Task: estimate the SevenNet-l3i5 (machine-learned potential) result for an eta-TiNi₃(0001) slab (18.5 Å film).
Answer: surface energy σ 1.7 J/m^2

Q: What does LDA give for a CsRbPtC₂(11-20) slab (space group #156) (11.0 Å film) (remark: doubtful: it includes the strain energy of another functional's geometry)?
A: The surface energy σ is 0.3 J/m^2.